formula & space group & method & remark & ΔE$_{f}$ [eV per atom] \\
\hline
IrSc$_{2}$Lu$_{4}$O$_{12}$ & P1, #1 & mBEEF & doubtful: it includes the strain energy of another functional's geometry & -3.2 \\